We ran r2SCAN+U+rVV10 on NaNi₂AlO₆ (space group C2/m, No. 12) and found that its density is 3.95 g/cm³ and its energy above competing phases is 22 meV/atom.
We ran r2SCAN meta-GGA on CaMgAl (space group Imma, No. 74) and found that its density is 2.09 g/cm³, its energy above competing phases is 35 meV/atom, its cohesive energy is 2.68 eV/atom and its states at Fermi level is 0.55 per eV per atom.